First-principles data

Mn2TiVO6 in P-1; r2SCAN; net magnetic moment μ 0.0 μB per atom
PtCoFe6 in P4/mmm; PBE; net magnetic moment μ 2.3 μB per atom